Computed values

[a learned potential, Reuss's bound at 300 K, on a structure that the potential relaxed and DFT didn't] GdCo4B4 [P42/nmc]: Reuss bulk modulus at 300 K by a learned potential = 217.2 GPa
[PET-OMat, Reuss's bound at 300 K, on a structure that the potential relaxed and DFT didn't] TbRe2AlC [#63]: Reuss bulk modulus at 300 K by a learned potential = 181.3 GPa
[a learned potential, Reuss's bound at 300 K, on a structure that the potential relaxed and DFT didn't] Zr5BSb3 [#193]: Reuss bulk modulus at 300 K by a learned potential = 129 GPa
[a learned potential, Reuss's bound at 300 K, on a structure that the potential relaxed and DFT didn't] LuYSnC [#186]: Reuss bulk modulus at 300 K by a learned potential = 87.6 GPa